DFT results

[r²SCAN] YO (yttrium monoxide) (space group R-3m, rhombohedral): electrical resistivity of a square nanowire 8 nm wide at room temperature (r2SCAN, with any SOC correction) = 59.9 micro-ohm cm, electron Drude lifetime τD at room temperature from r2SCAN, with spin–orbit correction if any = 27.5 fs, phonon-limited electrical resistivity at 77 K from the Ziman formula = 6.57 micro-ohm cm, Drude plasma energy at the r2SCAN level, with any correction for the spin-orbit interaction = 2.08 eV, temperature coefficient of the phonon-limited resistivity at room temperature (r2SCAN, with any spin-orbit correction) = 0.372 % per K, resistivity along the most resistive direction divided by that along the least resistive (r²SCAN, any spin-orbit correction included) = 12.33
[r²SCAN] Sc2Mg3Ni2 (space group Cmmm, orthorhombic): calculated density = 3.48 g/cm3, decomposition energy ΔEd (compound minus competing phases) = -8 meV atom⁻¹, atomisation energy per atom = 3.49 eV/atom, electronic density of states at the Fermi level N(EF) = 0.50 per eV per atom
[r2SCAN, from the optical spectrum] Ag5Al3 (space group C2/m, monoclinic): free-carrier plasma energy = 6.64 eV
[r²SCAN] antiperovskite La3AlN: shear modulus = 45 GPa, Young's modulus = 112 GPa
[r²SCAN] pyrochlore dysprosium stannate: bulk modulus B0 = 190 GPa
[GGA-PBEsol] Cr5SiB2 (space group I4/mcm): volume per atom = 9.8 A^3/atom
[Boltzmann equation in r2SCAN] Mg2CdSe3 (space group Cmc21), temperature: 300: directionally averaged lattice thermal conductivity κL at room temperature from the r2SCAN phonon BTE = 5.89 W/m-K, r2SCAN phonon thermal conductivity κph in the direction of poorest heat conduction at room temperature = 5.24 W/m-K, ratio of the largest to the smallest principal lattice thermal conductivity at room temperature calculated with r2SCAN = 1.28, average frequency-normalised phonon broadening at room temperature at the r2SCAN level = 1.0 %, off-diagonal share of the lattice thermal conductivity at room temperature from r2SCAN Boltzmann transport = 1.58 %
[r²SCAN] YBi3O6 (space group Ia-3, cubic): shear modulus = 15 GPa, Young's modulus = 45 GPa
[r2SCAN+rVV10] LiZn2InS4 (space group I-42m, tetragonal): a-axis lattice thermal conductivity at room temperature (r2SCAN, phonon BTE) = 13.16 W/m-K, b-axis κl at room temperature obtained by solving the BTE with the r²SCAN functional = 13.16 W/m-K, c-axis phonon thermal conductivity κph at room temperature (Boltzmann transport equation, r²SCAN meta-GGA) = 12.73 W/m-K, phonon mean free path at 50% cumulative lattice thermal conductivity at room temperature (BTE, r2SCAN) = 217.1 nm, isotope-pure κph at room temperature, averaged over directions (BTE, r2SCAN) = 13.32 W/m-K, r2SCAN BTE 4ph share of heat-carrying phonon scattering at room temperature = 11.6 %
[a thermal average over PBEsol's bands (fitted to HSE06's)] ScInN2 (space group Pna21, orthorhombic): HSE06 conductivity effective mass of electrons = 0.468 m_0
[r2SCAN with the gap of HSE06, with independent particles] Na2Ti2As2O (space group I4/mmm, tetragonal): film extinction coefficient at 365 nm = 2.05, n (film, λ = 365 nm) = 3.03
[r²SCAN] Li3Ni4Cu (space group Pmna, orthorhombic): root-mean-square band velocity at EF = 3.05 10⁵ m/s, plasma frequency along the a axis = 4.23 eV, Drude plasma frequency for E ∥ b = 3.09 eV, c-axis plasma frequency = 3.55 eV
[r²SCAN] Hf4MnN2 (space group Cmcm): total magnetic moment per atom = 0.00 Bohr magnetons per atom
[HSE] HgZnSeS (space group R3m): volume per atom = 24.5 A^3/atom
[Boltzmann equation in the hybrid HSE06] alpha-iron(III) fluoride (remark: without scattering by spins): κph anisotropy ratio (max/min, 300 K, HSE06-BTE) = 1.10, lowest principal lattice thermal conductivity (LTC) at room temperature from an HSE06 phonon BTE calculation = 4.78 W/m-K, HSE06-BTE ⟨κl⟩ at room temperature = 4.94 W/m-K
[r²SCAN] HoBiS3 (space group R3c): volume per atom = 26.2 A^3/atom